First-principles data

With rVV10, we obtain for AlB3N2As2 in Pmm2 (on the lattice of AlB3N2P2) (remark: doubtful: this method may have relaxed the cell to another structure than the given one) a mean nearest-neighbour distance of 1.623 Å and an average distance from the As site to the atoms in its nearest-neighbour shell of 1.890 Å.